Calculated properties

In the lab, unstrained La2O3 (P-3m1) shows a band gap of 5.4 eV. Within hybrid DFT (HSE06), La2O3 (Pnma) (+0.5% biaxial strain in the (100) plane) is found to have a computed band gap of 3.89 eV.
Al6Si5 (R-3c) (+2% uniaxial strain along [0001]) was studied in MN12-SX, where its computed band gap equals 0.95 eV.
Within DFT-PBEsol, In₂AgAuNi (P3m1, No. 156) is found to have a computed band gap of 0.00 eV.
Within N12, CaSrBa₂Se₃S (P1, No. 1) is found to have a computed band gap of 1.99 eV.
Within hybrid DFT (HSE06), AlCd₂AgS₄ (Aem2, No. 39) is found to have a computed band gap of 2.05 eV.
Within r²SCAN+D3(BJ), C₂H₆Cd (P2₁/c, No. 14) is found to have a computed band gap of 4.15 eV.
Within hybrid DFT (HSE06), Sc₂Bi₂BaO₇ (R32, No. 155) is found to have a computed band gap of 4.74 eV.
Within r²SCAN+rVV10, CsCl-type AlPd (ε_[111] = +1%, uniaxial) is found to have a computed band gap of 0.00 eV.
Cs3TaSe4 (I-42m) was studied in MN15-L (remark: doubtful), where its computed band gap equals 1.14 eV.
CuRuSi2 (P4/mmm) was studied in DFT-PBEsol, where its computed band gap equals 0.00 eV.
Within PBEsol+SOC, Cu₃MoSe₄ (P4̄3m, No. 215) is found to have a computed band gap of 0.00 eV.
Within SOGGA, TaSi₆C₃Ge₄ (R3m, No. 160) is found to have a computed band gap of 0.00 eV.
Within DFT (r2SCAN), Cs3ScF6 (Fm-3m) is found to have a computed band gap of 7.20 eV.
When unstrained LaNi (Cmcm) is measured, the band gap is 0 eV (a metal, no gap). Within DFT (r2SCAN), LaNi (Cmcm) (+2% biaxial strain in the (001) plane) is found to have a computed band gap of 0.00 eV.
C₄₂H₂₄N₁₆Se₂ (P1̄, No. 2) was studied in optB86b-vdW, where its computed band gap equals 0.00 eV.
Sb₆SeS₅ (P1, No. 1) (at 1 GPa) was studied in TASK, where its computed band gap equals 0.00 eV.
Within DFT-PBEsol, Ga₄CdSb₄S (R3m, No. 160) is found to have a computed band gap of 0.00 eV.
Within DFT-PBEsol, Ga₂ZnPd₄Sc (P4/mmm, No. 123) (P4/mmm configuration, 67% heteroatomic pairs) is found to have a computed band gap of 0.00 eV.
Within DFT-PBEsol, Ni₅CoFe₄Mn₂ (Pmm2, No. 25) (ε_[010] = -0.5%, uniaxial) is found to have a computed band gap of 0.00 eV.
MgSr₂BN₃ (P4/mmm, No. 123) was studied in sX-LDA, where its computed band gap equals 0.80 eV.
Within hybrid DFT (HSE06), Ni₃Sb (P6₃/mmc, No. 194) is found to have a computed band gap of 0.00 eV.
Within PBEsol+DMFT, Ti2VMoTe8 (Pmm2) is found to have a computed band gap of 0.00 eV.
TiNb₂GeC₄ (P3m1, No. 156) (constrained to the Nb₂TiSiC₄ lattice) was studied in hybrid DFT (HSE06), where its computed band gap equals 0.00 eV.
Within hybrid DFT (HSE06), Y3CuSe6 (P-1) (remark: doubtful) is found to have a computed band gap of 0.27 eV.